Computed values

* Ni(CH2CHCH2)Cp adsorbed on Al/Ni-terminated NiAl(110) precovered with 22.4 Ni per nm², 0.94 nm² of surface per periodic cell: rev-vdW-DF2 (remark: this method missed its lab check on clean surfaces) formation energy referenced to the Ni(allyl)Cp molecule in the gas phase -3.16 eV
* P21/c ZrO₂ co-doped with 6.25% Al and 3.12% Si on the cation sublattice, charge-compensated by vacancies on 1.56% of O sites, relaxed lattice parameters and positions (zero stress), one Zr₂₉Al₂SiO₆₃ SQS, no configurational averaging: HSE06 on r2SCAN+rVV10 geometries (remark: not checked against measurements; the polar phase is strongly distorted; the monoclinic phase is strongly distorted) ΔE vs. Pca2_1 -50.6 meV per formula unit
* Al (Fm-3m), Rh on Al's site at the 1/2⟨110⟩ 60° dislocation, Burgers vector 1/2⟨110⟩, line along ⟨110⟩, glide plane (111), one defect per 8.5 Å of line: GGA-PBEsol nearest-neighbor distance of Rh at the dislocation core 2.62 Å, Löwdin charge on Rh at the dislocation core 0.30 e, distance from the dislocation core center to the most stable site 2.9 Å, percentage excess in Voronoi volume at its preferred site in the pristine core -2.3 %
* second transition state of HF₂⁻-induced Si-Ge bond cleavage, with NH₄⁺ present, in the SiGe cluster model SiH(GeH₃)(OH)-GeH₃ in aqueous solution, 3 further explicit waters, etchant at 1 mol/L, its parts already together, associative path; at this point: Si-Ge breaks: B3LYP-D4/C-PCM length of the Si–Ge bond to the leaving group 3.146 Å, imaginary frequency magnitude 74 cm^-1
* zircon-type HfSiO₄, Mo at an interstitial site: DD-RSH-CAM (remark: a lower state may be missing; less sure for a partly filled d or f shell; a charge may not be stable; this method missed its lab check) transition level ε(4+/5+) measured from the VBM 2.82 eV, transition level ε(4+/5+) measured down from the CBM 6.08 eV, transition level ε(3+/4+) measured from the VBM 2.93 eV, transition level ε(3+/4+) measured down from the CBM 5.97 eV
* zinc-blende GaP (F-43m), Te–vacancy complex (Te_P–V_Ga), charge -1, spin 1/2, about Cs symmetry, nucleus: Ga with 4 P at 2.35 to 2.38 Å, 2.35 Å from the atom with the most spin, mean of 2 alike: HSE N↑ − N↓ in the atom's Voronoi cell 0.009 electrons, atomic s spin population ρs (PAW sphere) -0.003 electrons, local p-channel spin population (PAW-sphere projection) -0.002 electrons, d contribution to the site's PAW-sphere spin magnetisation 0.011 electrons
* vacuum-separated Hf₀.₅Zr₀.₅O₂ (100) slab containing 6 cation planes and constructed from the antipolar orthorhombic structure (space group Pbca), indexed with a = 10.0 Å, b = 5.2 Å, c = 5.1 Å, alternating Hf/Zr layers, coverage of 2 NH₃ per 27 Å² surface cell on each side: PBEsol on r2SCAN+rVV10 geometries (remark: not checked against measurements; the bare film is only metastable) ΔE_ads per NH₃ vs. the bare slab (exothermic if negative) -1.225 eV
* CH3CH2OH adsorbed on Mo(110) precovered with 1.1 PhMe per nm², 1.75 nm² of surface per periodic cell: r2SCAN+rVV10//rev-vdW-DF2 (remark: the same calculation in rev-vdW-DF2 missed its lab check on clean surfaces) adsorption energy E_ads (negative = bound) -0.94 eV
* Zn_4 adsorbed on TMS-functionalized α-cristobalite SiO₂(101) (2.4 O-TMS and 2.4 OH groups per nm²), lowest total energy among the structures sampled, no cluster-surface reaction: rev-vdW-DF2 (remark: the same calculation in r2SCAN+rVV10 missed its lab check; an atom lies within the surface; includes the cost of raising sunken adatoms to the surface) average adatom–adatom binding energy per atom of the cluster, isolated-adatom reference (positive = attractive) 0.07 eV
* SiBr₂I₂* on Si-terminated Mo₅Si₃(110): detailed balance with unit sticking on r2SCAN+rVV10//rev-vdW-DF2 (remark: the same calculation in rev-vdW-DF2 missed its lab check on binding energies) log10(k_des/s⁻¹) at 200 °C -7.2, log10(k_des/s⁻¹) at 300 °C -2.9, log10(k_des/s⁻¹) at 400 °C 0.1
* reaction CH₃NH₂* → CH₃NH* + H* on Al-terminated D023-ZrAl₃(110): rev-vdW-DF2 (remark: a stray imaginary mode, so a lower structure may lie near) TS N···H distance (bond cleavage) 1.56 Å, imaginary frequency of the transition state (magnitude, rigid slab) 944 cm^-1, q_Bader(ads) at the TS -1.02 e, ZPVE correction to the forward barrier height -0.27 eV
* amorphous-phase Zn₂SiO₄, reaction Si-O + H2 → Si-H + H-O of one molecule with one Si-O bond, at one 1.6 Å bond between the attacked Si (bonded to 4 O) and the leaving O (bonded to 1 Si and 1 Zn, bond angle 109°), selected for its low transition state: r2SCAN+rVV10 (remark: this method missed its lab check on reaction energies; a learned potential made the glass; other bonds change too; the search is unsure in glasses with a metal; reducing the cations instead may be far more favourable) energy of reaction from the separated gas molecule and glass, negative when energetically favored 0.42 eV
* perovskite CaTiO₃ doped with La and K on the Ca site (1 and 1 per 8 formula units, respectively), lowest arrangement found, stress-free, space group R3: GGA-PBEsol (remark: not checked against measurements) lowest optical phonon frequency ω(Γ) for the 40-atom cell with no LO-TO correction 59 cm^-1, ω_max(Γ) (optical modes, 40-atom cell, no LO-TO splitting) 808 cm^-1
* α-Ga₂O₃ (R-3c) with a 6.25% Ge fraction on the Ga sublattice (2.6×10²¹ cm⁻³), without spin-orbit coupling, periodic arrangement of neutral dopant atoms, undoped bulk r2SCAN cell dimensions: LAK on r2SCAN geometries (remark: not checked against measurements) Fermi energy measured from the bottom of the conduction band 1.730 eV
* zinc-blende AlP (F-43m), Mn at an interstitial site: HSE (remark: a lower state may be missing; this method missed its lab check on levels) E_ZPL (hole capture, initial charge +1) 1.51 eV, lattice reorganization energy λ (h⁺ capture, initial q = +1) 0.23 eV, average phonon energy ⟨ħω⟩ for hole trapping at a defect of charge +1 45 meV, lower bound to the Huang-Rhys S factor for hole capture at a centre in charge state +1 5.1, classical barrier for nonradiative hole capture in charge state +1 1.77 eV, Eem (radiative h⁺ capture, initial charge +1) 1.28 eV
* hydroxylated monoclinic ZrO₂(-111) surface (4.5 bridging OH/nm²), Si atom (bonded to H and 3 Cl, and to 2 O of the surface) of intact adsorbed SiHCl3, surface coverage 0.75 nm⁻²: r2SCAN on r2SCAN+rVV10 geometries (remark: at best metastable, as a reacted form is lower; a bond of the surface opens) net Bader charge of the silicon atom in the ground state 2.94 e, Bader charge of Si with the core hole (hole charge included) 2.39 e, Bader electrons gained by the adsorbate upon core-hole creation (overestimates the charge transfer) 0.41